Calculated properties

CoNiAs (space group Pnma) | LDA (remark: doubtful: it includes the strain energy of another functional's geometry) | E − E(P-62m): -58.10 meV per atom
Ir2PtCu (space group P4/mmm) | SevenNet-l3i5 (machine-learned potential) | bulk elastic modulus: 262 GPa
HfMn2Cu3 (space group P4/mmm) | PBEsol | ΔH_f: 0.15 eV/atom
TiSHCl (space group R3m), biaxial ε_∥ = -0.8%, (0001) plane | B1WC | theoretical bandgap: 2.26 eV
Nb8Ti3AlMo4 (space group Pm-3m) | r2SCAN | power reflection coefficient at 589 nm: 56.00 % | real refractive index (589 nm): 3.162 | extinction coefficient at 589 nm: 3.380 | real refractive index (193 nm): 0.844 | extinction coefficient at 193 nm: 2.767
CdHgZn4Te6 (space group P3m1) | PBEsol | cell volume per atom: 30.1 Å^3/atom
HfSiGe2 (space group Amm2) | r2SCAN | density: 6.704 g/cm^3 | mean nearest-neighbour (NN) spacing: 2.526 Å | lattice parameter a: 2.991 Å | cell parameter along the b axis: 9.380 Å | lattice parameter c: 12.42 Å | average Hf-site bond length (4 nearest neighbors): 2.765 Å
CdAg3 (space group C2/m) | r2SCAN | ΔH_f: -0.04 eV/atom